DFT results

Li<sub>3</sub>CrF<sub>6</sub> (R3)
functional: harmonic phonons (r²SCAN+U, with PBEsol+U's Born charges)
lowest optical phonon frequency at Γ from r2SCAN+U (negative if imaginary): 159 cm^-1
r2SCAN+U wavenumber of the highest optical mode at Γ excluding the non-analytical term: 549 cm^-1
r2SCAN+U frequency of the lowest cell-doubling zone-boundary phonon (imaginary modes listed as negative): 80 cm^-1
frequency of the most unstable phonon mode from r²SCAN+U (negative, or 0 if all modes are stable): 0 cm^-1
upper limit of the r²SCAN+U phonon spectrum: 658 cm^-1
centroid of the r2SCAN+U phonon DOS: 326 cm^-1

Cu<sub>3</sub>Ga<sub>2</sub>VO<sub>6</sub> (P6<sub>3</sub>/mcm)
functional: harmonic phonons (r²SCAN+U, with PBEsol+U's Born charges)
lowest optical phonon frequency at Γ from r2SCAN+U (negative if imaginary): 49 cm^-1
r2SCAN+U wavenumber of the highest optical mode at Γ excluding the non-analytical term: 755 cm^-1
r2SCAN+U frequency of the lowest cell-doubling zone-boundary phonon (imaginary modes listed as negative): 29 cm^-1
frequency of the most unstable phonon mode from r²SCAN+U (negative, or 0 if all modes are stable): 0 cm^-1
upper limit of the r²SCAN+U phonon spectrum: 755 cm^-1
centroid of the r2SCAN+U phonon DOS: 346 cm^-1

SrAc<sub>2</sub>MoO<sub>6</sub> (P2<sub>1</sub>/c), element: Sr
functional: harmonic phonons (r²SCAN+U, with PBEsol+U's Born charges)
lowest optical phonon frequency at Γ from r2SCAN+U (negative if imaginary): 62 cm^-1
r2SCAN+U wavenumber of the highest optical mode at Γ excluding the non-analytical term: 654 cm^-1
r2SCAN+U frequency of the lowest cell-doubling zone-boundary phonon (imaginary modes listed as negative): 26 cm^-1
frequency of the most unstable phonon mode from r²SCAN+U (negative, or 0 if all modes are stable): 0 cm^-1
upper limit of the r²SCAN+U phonon spectrum: 655 cm^-1
centroid of the r2SCAN+U phonon DOS: 273 cm^-1

Cs<sub>2</sub>MnZrTa<sub>2</sub>O<sub>6</sub>F<sub>6</sub> (C2/m)
functional: harmonic phonons (r²SCAN+U+rVV10, with PBEsol+U's Born charges)
lowest optical phonon frequency at Γ from r2SCAN+U (negative if imaginary): -55 cm^-1
r2SCAN+U wavenumber of the highest optical mode at Γ excluding the non-analytical term: 930 cm^-1
r2SCAN+U frequency of the lowest cell-doubling zone-boundary phonon (imaginary modes listed as negative): -50 cm^-1
frequency of the most unstable phonon mode from r²SCAN+U (negative, or 0 if all modes are stable): -55 cm^-1
upper limit of the r²SCAN+U phonon spectrum: 933 cm^-1

Cu<sub>3</sub>Ta<sub>7</sub>O<sub>19</sub> (P-1)
functional: r²SCAN+U, harmonic
lowest optical phonon frequency at Γ from r2SCAN+U (negative if imaginary): -21 cm^-1
r2SCAN+U wavenumber of the highest optical mode at Γ excluding the non-analytical term: 946 cm^-1
r2SCAN+U frequency of the lowest cell-doubling zone-boundary phonon (imaginary modes listed as negative): -12 cm^-1
frequency of the most unstable phonon mode from r²SCAN+U (negative, or 0 if all modes are stable): -21 cm^-1
upper limit of the r²SCAN+U phonon spectrum: 1002 cm^-1

Ra<sub>2</sub>SrMoO<sub>6</sub> (C2/m), element: Sr
functional: r²SCAN+U, harmonic
lowest optical phonon frequency at Γ from r2SCAN+U (negative if imaginary): 31 cm^-1
r2SCAN+U wavenumber of the highest optical mode at Γ excluding the non-analytical term: 785 cm^-1
r2SCAN+U frequency of the lowest cell-doubling zone-boundary phonon (imaginary modes listed as negative): 35 cm^-1
frequency of the most unstable phonon mode from r²SCAN+U (negative, or 0 if all modes are stable): 0 cm^-1
upper limit of the r²SCAN+U phonon spectrum: 786 cm^-1
centroid of the r2SCAN+U phonon DOS: 268 cm^-1

CuCo<sub>4</sub>O<sub>5</sub> (P-1)
functional: harmonic phonons (r²SCAN+U+rVV10, with PBEsol+U's Born charges)
lowest optical phonon frequency at Γ from r2SCAN+U (negative if imaginary): 132 cm^-1
r2SCAN+U wavenumber of the highest optical mode at Γ excluding the non-analytical term: 524 cm^-1
r2SCAN+U frequency of the lowest cell-doubling zone-boundary phonon (imaginary modes listed as negative): 78 cm^-1
frequency of the most unstable phonon mode from r²SCAN+U (negative, or 0 if all modes are stable): 0 cm^-1
upper limit of the r²SCAN+U phonon spectrum: 557 cm^-1
centroid of the r2SCAN+U phonon DOS: 297 cm^-1

Cr<sub>3</sub>O<sub>5</sub> (C2/c)
functional: r²SCAN+U, harmonic
lowest optical phonon frequency at Γ from r2SCAN+U (negative if imaginary): 183 cm^-1
r2SCAN+U wavenumber of the highest optical mode at Γ excluding the non-analytical term: 633 cm^-1
r2SCAN+U frequency of the lowest cell-doubling zone-boundary phonon (imaginary modes listed as negative): 99 cm^-1
frequency of the most unstable phonon mode from r²SCAN+U (negative, or 0 if all modes are stable): 0 cm^-1
upper limit of the r²SCAN+U phonon spectrum: 648 cm^-1
centroid of the r2SCAN+U phonon DOS: 419 cm^-1

Fe<sub>4</sub>B<sub>6</sub>O<sub>13</sub> (I-42m)
functional: harmonic phonons (r²SCAN+U, with PBEsol+U's Born charges)
lowest optical phonon frequency at Γ from r2SCAN+U (negative if imaginary): 118 cm^-1
r2SCAN+U wavenumber of the highest optical mode at Γ excluding the non-analytical term: 1085 cm^-1
r2SCAN+U frequency of the lowest cell-doubling zone-boundary phonon (imaginary modes listed as negative): 92 cm^-1
frequency of the most unstable phonon mode from r²SCAN+U (negative, or 0 if all modes are stable): 0 cm^-1
upper limit of the r²SCAN+U phonon spectrum: 1167 cm^-1
centroid of the r2SCAN+U phonon DOS: 581 cm^-1

NiAu3O6 (P3121)
functional: r²SCAN+U, harmonic
lowest optical phonon frequency at Γ from r2SCAN+U (negative if imaginary): 37 cm^-1
r2SCAN+U wavenumber of the highest optical mode at Γ excluding the non-analytical term: 613 cm^-1
r2SCAN+U frequency of the lowest cell-doubling zone-boundary phonon (imaginary modes listed as negative): 23 cm^-1
frequency of the most unstable phonon mode from r²SCAN+U (negative, or 0 if all modes are stable): 0 cm^-1
upper limit of the r²SCAN+U phonon spectrum: 634 cm^-1
centroid of the r2SCAN+U phonon DOS: 373 cm^-1

post-spinel MgMn<sub>2</sub>O<sub>4</sub> (Pbcm)
functional: harmonic phonons (r²SCAN+U, with PBEsol+U's Born charges)
lowest optical phonon frequency at Γ from r2SCAN+U (negative if imaginary): 47 cm^-1
r2SCAN+U wavenumber of the highest optical mode at Γ excluding the non-analytical term: 694 cm^-1
r2SCAN+U frequency of the lowest cell-doubling zone-boundary phonon (imaginary modes listed as negative): 35 cm^-1
frequency of the most unstable phonon mode from r²SCAN+U (negative, or 0 if all modes are stable): 0 cm^-1
upper limit of the r²SCAN+U phonon spectrum: 717 cm^-1
centroid of the r2SCAN+U phonon DOS: 364 cm^-1

BeAl<sub>2</sub>TiO<sub>6</sub> (Pnma)
functional: r²SCAN+U, harmonic
lowest optical phonon frequency at Γ from r2SCAN+U (negative if imaginary): 168 cm^-1
r2SCAN+U wavenumber of the highest optical mode at Γ excluding the non-analytical term: 908 cm^-1
r2SCAN+U frequency of the lowest cell-doubling zone-boundary phonon (imaginary modes listed as negative): 96 cm^-1
frequency of the most unstable phonon mode from r²SCAN+U (negative, or 0 if all modes are stable): 0 cm^-1
highest lattice vibrational frequency at the r2SCAN+U level: 1008 cm^-1
centroid of the r2SCAN+U phonon DOS: 498 cm^-1

VO2F (Cmm2)
functional: r²SCAN+U+rVV10, harmonic
lowest optical phonon frequency at Γ from r2SCAN+U (negative if imaginary): 71 cm^-1
r2SCAN+U wavenumber of the highest optical mode at Γ excluding the non-analytical term: 1039 cm^-1
r2SCAN+U frequency of the lowest cell-doubling zone-boundary phonon (imaginary modes listed as negative): -79 cm^-1
frequency of the most unstable phonon mode from r²SCAN+U (negative, or 0 if all modes are stable): -79 cm^-1
upper limit of the r²SCAN+U phonon spectrum: 1116 cm^-1

Li<sub>6</sub>NiV<sub>2</sub>O<sub>6</sub>F<sub>3</sub> (P-31m)
functional: harmonic phonons (r²SCAN+U, with PBEsol+U's Born charges)
lowest optical phonon frequency at Γ from r2SCAN+U (negative if imaginary): 37 cm^-1
r2SCAN+U wavenumber of the highest optical mode at Γ excluding the non-analytical term: 660 cm^-1
r2SCAN+U frequency of the lowest cell-doubling zone-boundary phonon (imaginary modes listed as negative): -44 cm^-1
frequency of the most unstable phonon mode from r²SCAN+U (negative, or 0 if all modes are stable): -44 cm^-1
upper limit of the r²SCAN+U phonon spectrum: 702 cm^-1

GaVO<sub>4</sub> (C222<sub>1</sub>), element: V
functional: r²SCAN+U, harmonic
lowest optical phonon frequency at Γ from r2SCAN+U (negative if imaginary): -5 cm^-1
r2SCAN+U wavenumber of the highest optical mode at Γ excluding the non-analytical term: 1010 cm^-1
r2SCAN+U frequency of the lowest cell-doubling zone-boundary phonon (imaginary modes listed as negative): 16 cm^-1
upper limit of the r²SCAN+U phonon spectrum: 1027 cm^-1

KCoMn<sub>2</sub>O<sub>6</sub> (P-31m), element: K
functional: harmonic phonons (r²SCAN+U, with PBEsol+U's Born charges)
lowest optical phonon frequency at Γ from r2SCAN+U (negative if imaginary): 73 cm^-1
r2SCAN+U wavenumber of the highest optical mode at Γ excluding the non-analytical term: 651 cm^-1
r2SCAN+U frequency of the lowest cell-doubling zone-boundary phonon (imaginary modes listed as negative): 27 cm^-1
frequency of the most unstable phonon mode from r²SCAN+U (negative, or 0 if all modes are stable): 0 cm^-1
upper limit of the r²SCAN+U phonon spectrum: 691 cm^-1
centroid of the r2SCAN+U phonon DOS: 417 cm^-1